compound	case	method	remark	result
H interstitial near the o-HfO2(100)/a-Al2O3 interface	1.5 Å into the orthorhombic HfO2 from interface 1, bonded to 1 Hf + 1 O at charge +1, bonded to 2 Hf at charge -1	DFT-r2SCAN	one site in one model; a metastable level in HSE06; the H stays a proton, with its electrons on the stack's own atoms; the same calculation in HSE06 missed its lab check	Et − EV (+1/0, o-HfO2) 4.58 eV; Et − EV (0/-1, o-HfO2) 1.78 eV
O vacancy with 2 La in place of 2 Hf beside it near the interface of orthorhombic HfO2(100) on amorphous SiO2	0.7 Å into the orthorhombic HfO2 from interface 1	DFT-r2SCAN	one site in one model; includes a wider rearrangement of the stack; the same calculation in HSE06 missed its lab check	Et − EV (0/-2, o-HfO2) 4.59 eV